Compound	Symmetry	Case	Theory	Remark	Work function [eV]
ordered LaP0.8Sb0.2	No. 12	(100) face, 6.2 Å film	r2SCAN	-	2.92
LaTe2S	-	two-dimensional (2D) nanosheet	r2SCAN	doubtful	4.91
SrPd2InSi	No. 129	(100) face, 6.5 Å film	PBEsol	-	3.74
TaCoNi2	No. 119	(100) face, 3.6 Å film	HSE06	-	4.29
GdRu2B2	Fddd	(010) surface, 8.9 Å film	HSEsol	-	4.12
IrCo4	No. 87	(100) face, 8.4 Å film	PBEsol	-	4.73
BaIr2GaSn	P4/nmm	(100) surface, 6.6 Å film	PBEsol	-	3.62
Pd4Au3Sn2	No. 12	(001) face, 8.4 Å film	PBEsol	-	5.00